Calculated properties

With r2SCAN + T-matrix and Boltzmann transport, we obtain for Zn-site Mo in wurtzite ZnO (P63mc) (charge +2, 2 unpaired electrons, no free-carrier scattering, 1e20 defects/cm³, averaged over directions) (remark: this method missed its lab check on dopants that give free carriers; the defect's scattering is probably a little low; leaves out scattering by the defect's spin or reorientation; rough, as an atom is too loosely held to be harmonic; its structure depends on the supercell's size) a lattice thermal conductivity κL at 200 K of 36.4 W/m·K, a lattice thermal conductivity κL at 400 K of 20.8 W/m·K and a lattice thermal conductivity κL at 600 K of 14.3 W/m·K. Calculations on the reaction H2O* → OH* + H* on Rh(211) precovered with 2.8 CH2CHCH2 per nm² (1.07 nm² cell) with rev-vdW-DF2 (remark: this method missed its lab check on clean surfaces' barriers; any barrier to entering the layer is left out) yield an ETS − E(gas-phase reactant) of 0.26 eV.